Simulation summary

## bare RuAl(110), etch step CHF3(g) → CHF2 (on 2 Ru) + F (on 1 Al and 1 Ru) (CHF3 breaking its C-F bond), 1.00 nm² cell
r2SCAN+rVV10 results
remark: r2SCAN+rVV10's magnetism here may be an artefact
r(F-C) at the TS, bond broken: 2.00 Å
lower limit of the imaginary vibrational frequency at the transition state: 414 1/cm

## oxygen vacancy in amorphous InGaZnO4, 168-atom sample no. 4
HSE06 (relaxed in HSE06) results
remark: a learned potential made the glass; not checked against measurements; the RPA puts such levels lower in energy
depth of the thermodynamic transition level ε(+2/0) below the CBM, using the most stable site for each charge: -0.21 eV

## monoclinic ordered In0.125Al0.875N (#8), interstitial W, an ordered alloy, with chemical potentials relative to the elements of -1.09 eV for W
r2SCAN with HSE06 band edges results
remark: a lower state may be missing; not checked against measurements
charge-state +2 formation energy (EF at the VB maximum): 4.86 eV
charge-state +1 formation energy (EF at the VB maximum): 7.82 eV
charge-state 0 formation energy (EF at the VB maximum): 11.98 eV
formation energy with the Fermi level at midgap: 9.39 eV

## gas-phase dissociation RuCp(allyl) → Ru(allyl) + Cp
r2SCAN-D4//ωB97X-D3(BJ) results
remark: not checked against measurements
energy required to break the bond at T = 0 K: 4.32 eV